DFT results

Task: estimate the PET-OMAD-S (machine-learned potential) result for the (100) surface of ZrAg2 [I4/mmm] (3.5 Å film).
Answer: γ_surf 1.72 J/m^2